First-principles data

Calculations on V10Si6C (space group P-31m) with r2SCAN meta-GGA yield a N(EF) of 0.71 per eV per atom. Calculations on Cu4Au intermetallic (space group I4/m) with r2SCAN meta-GGA yield a N(EF) of 0.28 per eV per atom.